First-principles data

Crystal  System  Method  Remark  Frequency at which the cumulative κL reaches 50% of its total [THz]  Phonon mean free path at 50% cumulative thermal conductivity [nm]
3C-SiC  scandium on the silicon site (ScSi), defect charge -1, conc. 1E20 cm-3, temp. 300 K, relaxation-time approx., w/o free-carrier scattering  r2SCAN + T-matrix and Boltzmann transport  this method missed its lab check on dopants that give free carriers; the defect's scattering is probably a little low; may not be converged in the phonon mesh  2.7  1200